Calculated properties

Within r²SCAN, RbRu(HF2)F4 (space group P1) is found to have a distance to the next valence band of its spin of 0.67 eV.
(C₆H₈N₂)(C₆I₂F₄) (space group P1̄, triclinic) was studied in r²SCAN+rVV10, where its bulk over shear modulus equals 2.32, its longitudinal sound speed equals 3.03 km/s, its transverse sound speed equals 1.59 km/s, its mean sound speed equals 1.77 km/s, its Debye temperature equals 230 K and its minimum lattice thermal conductivity equals 0.65 W/(m K).